Simulation summary

Within DFT-HSE06, the Mg(Zn)–F(i) complex in InGaZnO4 (space group P2/m, no. 10) (Ga and Zn ordered in rows, charge 0, spin 1/2, about C1 symmetry, nucleus: O with 1 Ga at 1.81 Å, 1 Zn at 2.08 Å and 1 Mg at 2.18 Å, with the most spin) (remark: a lower, rearranged state exists) is found to have a ¹⁷O HFC principal value A_ii (lowest in magnitude) of 56.2 MHz, an intermediate-magnitude principal value of the ¹⁷O hyperfine tensor of 56.6 MHz, a principal component of A(¹⁷O) with the largest absolute value of -247 MHz and a core-polarization contribution to the ¹⁷O isotropic hyperfine coupling constant of 87.2 MHz.

gaseous Fe(CO)2(NO)⁻ (singlet, anion of: dicarbonyl(nitrosyl)iron) was studied in ωB97X-D3(BJ) (remark: a ground state's spin is unsure), where its energy of zero-point vibrations equals 0.600 eV, its lowest harmonic vibrational wavenumber equals 59 cm⁻¹ and its highest harmonic frequency ω_max equals 1998 cm⁻¹.

Within r2SCAN+rVV10, the reaction [C4H7O]* + HfCp(NMe2)3 → NMe2* + [C4H7O]Hf(C5H5)(NMe2)2* (HfCp(NMe2)3 = (cyclopentadienyl)tris(dimethylamido)hafnium) at a full inhibitor layer of butanal (bound by butanal → C4H7O* + ½ H2; 3.8 per nm²) on bare (0001) face of ruthenium (1.57 nm² cell) (remark: not checked against measurements; a product has no bond to the surface, and might desorb) is found to have a ΔE, separated reactants → adsorbed products of -0.38 eV.

Within PBE0-D3(BJ)//ωB97X-D3(BJ), the reaction MoF5(OH)(g) → MoF5(g) + OH(g) (remark: not checked against measurements) is found to have a BDE(0 K) of 2.73 eV.

Within rev-vdW-DF2, the reaction CH2CO* + O* → CHCO* + OH* on Ni(111) (remark: this method missed its lab check) is found to have a reaction barrier referenced to the separately adsorbed reactants of 1.04 eV.

Within ωB97X-D3(BJ), the gas-phase ligand exchange Ir(acac)(CO)2 + SiH(CH3)3 → IrH(CO)2 + Si(CH3)3(OC(CH3)(CHC(CH3)(O))) (acac: acetylacetonate) is found to have an internuclear separation of the reacting Ir–O bond in the first reactant of 2.04 Å, a Mayer bond order of the reacting Ir-O bond in the first reactant of 0.94, an Ir Hirshfeld charge (first reactant) of 0.09 e, an internuclear distance of the reacting Si–H bond in the second reactant of 1.49 Å, a Mayer bond order in reactant 2 of the Si–H bond involved in the reaction of 0.94 and a Hirshfeld charge at the Si center of the second reactant of 0.36 e.

Within harmonic transition-state theory on RPBE//rev-vdW-DF2, SiBr(CH3)3(ads) → SiBr(CH3)2(ads) + CH3(ads) on Mo(110) (remark: the path may rise further; only an estimate, as no saddle converged; further bonds break past the saddle; the reactant is unbound in this method, so this means little) is found to have a log10 k_f(200 °C) in s⁻¹ of 0.4, a log10 k_f(300 °C) in s⁻¹ of 2.6 and a log10 k_f(400 °C) in s⁻¹ of 4.2.

Within PBEsol ΔSCF on r2SCAN+rVV10 geometries, a surface Cu atom (bonded to 9 Cu, and to Sn of the adsorbate; 0.1 Å below the adsorbate-free surface's top heavy atom) beside reacted SnI4 (split into I2Sn (on Cu) and 2 × I (on Cu)) on adsorbate-free Cu (111) facet (coverage 1.14 per nm²) (remark: its lab check passed, but had no case like this; other products may be lower) is found to have a BE(Cu 2p3/2) relative to the Fermi edge with single-line experimental calibration of 933.02 eV and a Cu 2p3/2 binding energy shift relative to the substrate peak of 0.21 eV.

the bond scission of adsorbed CH2CO that gives CHCO* and H* on rhodium (111) was studied in harmonic transition-state theory on optB88-vdW//rev-vdW-DF2 (remark: the same calculation in rev-vdW-DF2 missed its lab check on barriers), where its log10 k_f(200 °C) in s⁻¹ equals 9.0, its log10 k_f(300 °C) in s⁻¹ equals 9.8, its log10 k_f(400 °C) in s⁻¹ equals 10.4, its log10 of the site-normalized backward rate constant in s⁻¹ at unit coverages, 300 °C equals 7.1 and its log10 of the reactive sticking coefficient at 300 °C equals 0.0.

the Pt(CH3)2···CH3CH2I precursor complex on the gas-phase oxidative-addition pathway to Pt(C2H5)(CH3)2I (singlet) was studied in r2SCAN-D4//ωB97X-D3(BJ) (remark: not checked against measurements), where its enthalpy at 298 K with respect to the infinitely separated reactants equals -69.2 kJ mol⁻¹.

Within PBEsol ΔSCF on r2SCAN+rVV10 geometries, a Cl atom (in Cl3Ge; bonded to Ge; one of 3 alike) of reacted GeCl4 (split into Cl3Ge (on Ge) and Cl (on Si)) on (100)-oriented Si0.5Ge0.5 in the 2×1 dimer reconstruction with one chemisorbed H at every dimer atom (coverage 0.82 per nm²) (remark: not checked against measurements; one random arrangement of the alloy; other products may be lower) is found to have a ΔBE(Cl 2p3/2) vs. Cl bonded to Ge in GeCl4(g) of -2.93 eV.

Within r2SCAN+rVV10 + harmonic transition-state theory on rescaled r2SCAN geometries and vibrations, diffusion of interstitial chlorine in Ir (space group Fm-3m, no. 225) (remark: not checked against measurements; the small cell strains the interstitial, raising its energy; the small cell strains the saddle, raising its energy; most of the impurity would be trapped at vacancies, so a measured diffusivity would be lower) is found to have a log₁₀[D(100 °C)/(m² s⁻¹)] of -34.8, a log₁₀[D(400 °C)/(m² s⁻¹)] of -22.1, a log₁₀[D(800 °C)/(m² s⁻¹)] of -16.2, a diffusion E_a (local Arrhenius slope, 400 °C) of 2.11 eV and a log10 D_0 (D_0 in m²/s, T = 400 °C) of -6.3.

Within PBE0-D3(BJ)//ωB97X-D3(BJ), gaseous HfCp(OH) (name: (cyclopentadienyl)(hydroxo)hafnium) (remark: not checked against measurements) is found to have a first vertical ionization energy of 6.30 eV, an adiabatic ionization energy of 5.94 eV, an EA_v of 0.26 eV, an adiabatic EA of 0.27 eV and an anion VDE of 0.27 eV.

the reaction CH2NH2* → CH2NH* + H* on Si/Ti-terminated C54-TiSi2(131) (axes a < b < c) was studied in harmonic transition-state theory on rev-vdW-DF2 (remark: this method missed its lab check on barriers), where its log10 k_f(200 °C) in s⁻¹ equals 4.8, its log10 k_f(300 °C) in s⁻¹ equals 6.2, its log10 k_f(400 °C) in s⁻¹ equals 7.2 and its log10 of the site-normalized backward rate constant in s⁻¹ at unit coverages, 300 °C equals 4.5.

Within ωB97M-V//r2SCAN+rVV10, the reaction N-H* + Hf(OtBu)4 → N-Hf(OtBu)3* + tBuOH (Hf(OtBu)4 = tetrakis(tert-butoxo)hafnium) at a full inhibitor layer of acetic acid (bound by AcOH + NH2* → C2H3O2* + NH3; 4.3 per nm²) on amorphous Si3N4, surface groups: 4.3 NH2/nm² + 4.3 NH/nm² (1.16 nm² cell) (remark: not checked against measurements; from a constrained structure, not a true saddle; its edge-sharing tetrahedra may be unusually reactive; one patch of a glass that a learned potential made; the slab has a lower form) is found to have an energy of the transition state with respect to the separated reactants of 1.22 eV and a shift of the transition-state energy by the inhibitor, inhibited less uninhibited surface, each at its best site of 2.29 eV.

Si-H bond cleavage in SiH(GeH3)F-H (SiGe cluster model) by aqueous OH⁻ (3 further explicit waters, etchant at 1 mol/L, associative path) was studied in LC-ωPBE-D3(BJ)/SMD//B3LYP-D4 (remark: this method missed its lab check; the change with temperature is unreliable; rough, as its top isn't a saddle), where its lg(k/s⁻¹) per bond from Eyring theory at 80 °C and c(etchant) = 1 mol/L equals 4.4.